Computed values

1T-HfSe2 in P-3m1, -1.5% uniaxial strain along [11-20] by r2SCAN+rVV10 -> strain energy 2.254 meV/atom, σ (uniaxial, tension positive) -1.881 GPa
Ba2TiSnO6 in P4/mmm, no. 123, +1.6% (100) biaxial strain, out-of-plane dimension fixed by PET-OMat-S (machine-learned potential) -> strain energy 7.344 meV/atom, ⟨σ∥⟩ (tension positive) 5.059 GPa
TaWC2 in P4/mmm, no. 123, +1.5% biaxial strain parallel to (001) by r²SCAN (remark: doubtful) -> strain energy 12.97 meV/atom
Sr2GaNbO6 in P4/mmm, no. 123, +1.2% shear, axes [100] and [001] by GGA-PBE -> strain energy 0.514 meV/atom, shear stress component 1.054 GPa
ZrPtS4 in P2/m, no. 10, -2% biaxial strain parallel to (100) by DFT-LDA -> strain energy 7.604 meV/atom, ⟨σ∥⟩ (tension positive) -3.343 GPa
Cu2SnS3 in Cc, -1.2% biaxial strain in the (001) plane by GGA-PBE -> strain energy 2.571 meV/atom, ⟨σ∥⟩ (tension positive) -1.566 GPa
zeta phase FeZn13, -0.8% biaxial strain parallel to (001) by GGA-PBEsol (remark: doubtful) -> strain energy 1.186 meV/atom
FeCoNi2 in Pmma, -0.8% biaxial strain in the (001) plane by MACE-MPA-0 (machine-learned potential) -> strain energy 1.701 meV/atom, ⟨σ∥⟩ (tension positive) -3.079 GPa
V6SiAs in Pm-3, no. 200, -1% [001] uniaxial strain by PET-OMAD-S (machine-learned potential) -> strain energy 1.048 meV/atom, σ (uniaxial, tension positive) -2.708 GPa
TaW2 in Fmmm, no. 69, +0.75% [010] uniaxial strain by PET-OMAD-S (machine-learned potential) -> strain energy 0.617 meV/atom, σ (uniaxial, tension positive) 1.697 GPa
InGaAl2N4 in P3m1, +1% uniaxial strain along [0001] by PET-MAD-S 1.6 (machine-learned potential) -> strain energy 1.230 meV/atom, σ (uniaxial, tension positive) 3.324 GPa
AlVSe4, two-dimensional structure, both in-plane lattice constants changed by -0.75% by GGA-PBE -> strain energy 1.053 meV/atom, mean normal membrane stress (tension positive) -0.573 N/m
ordered InP0.25As0.75 in Pmm2, no. 25, +2.4% biaxial strain parallel to (001) by PET-MAD-S 1.6 (machine-learned potential) -> strain energy 6.706 meV/atom, ⟨σ∥⟩ (tension positive) 1.622 GPa
ZrGeSi2O8 in I-4, no. 82, +1.5% biaxial strain parallel to (001) by GGA-PBEsol -> strain energy 5.582 meV/atom, ⟨σ∥⟩ (tension positive) 6.495 GPa
ordered Hf0.5Zr0.5GeO4 in I-4, no. 82, +0.75% biaxial strain parallel to (001) by GGA-PBEsol -> strain energy 1.565 meV/atom, ⟨σ∥⟩ (tension positive) 3.489 GPa
Cu2AuAg in Pmm2, no. 25, +1% (001) biaxial strain, out-of-plane dimension fixed by EAM (force field) -> strain energy 2.637 meV/atom, ⟨σ∥⟩ (tension positive) 2.808 GPa
high quartz (silica), -1% biaxial strain parallel to (10-10) by DFT-LDA -> strain energy 1.602 meV/atom, ⟨σ∥⟩ (tension positive) -1.881 GPa
aurivilliusite (Hg2OI), +0.8% [100] uniaxial strain by PET-MAD-S 1.6+D3(BJ) (machine-learned potential) -> strain energy 0.282 meV/atom, σ (uniaxial, tension positive) 0.449 GPa
fluorite-type platinum dialuminide, +2% (001) biaxial strain, out-of-plane dimension fixed by PET-OMAD-S (machine-learned potential) -> strain energy 11.91 meV/atom, ⟨σ∥⟩ (tension positive) 5.099 GPa
Cd6S5Se in Cm, no. 8, +2% biaxial strain parallel to (001) by RPBE -> strain energy 4.297 meV/atom, ⟨σ∥⟩ (tension positive) 1.220 GPa
SnO (tin monoxide), two-dimensional structure, both in-plane lattice constants changed by -1.6% by MACE-MPA-0 (machine-learned potential) -> strain energy 1.601 meV/atom, mean normal membrane stress (tension positive) -0.450 N/m
KPtS6I in P312, no. 149, +1.5% biaxial strain parallel to (10-10) by GGA-PBEsol -> strain energy 1.124 meV/atom, ⟨σ∥⟩ (tension positive) 0.448 GPa
ordered Ga0.4Al0.6P0.2Sb0.8 in R3m, no. 160, +2% biaxial strain parallel to (0001) by PET-OMat-S (machine-learned potential) -> strain energy 7.521 meV/atom, ⟨σ∥⟩ (tension positive) 2.100 GPa
LaCuOS (lanthanum copper oxysulfide) in P4/nmm, no. 129, +2% (001) biaxial strain, out-of-plane dimension fixed by PET-OMAD-S (machine-learned potential) -> strain energy 7.307 meV/atom, ⟨σ∥⟩ (tension positive) 3.397 GPa